Simulation summary

Compound	Space group	Theory	Remark	Formation energy [eV per atom]	experimental value
Ge10SiC	Cm	r2SCAN+SOC	doubtful: it includes the strain energy of another functional's geometry	0.22	-
SeO2	Fm-3m	RPA@r2SCAN	doubtful: it includes the strain energy of another functional's geometry	0.09	SeO2 (P42/mbc): formation enthalpy = -230.1 kJ/mol (298 K)
Mn2TaP2	I4/mmm	SevenNet-l3i5 (machine-learned potential)	doubtful: it relaxed to a cell whose proportions differ from the given one's by over 8%	-0.52	-
TlZr5	P-62m	DFT (r2SCAN)	-	-0.04	-
ZnCo3Ti2	P-3m1	SevenNet-0 (machine-learned potential)	-	-0.42	-
WC-type ZrSe	P-6m2	PET-OMat-S (machine-learned potential)	-	-1.35	-
Ga6IrTeSe	P-62m	MACE-MPA-0 (machine-learned potential)	-	-0.19	-
Zn5Hg2Te7	I-4m2	MACE-MPA-0+D3(BJ) (machine-learned potential)	-	-0.29	-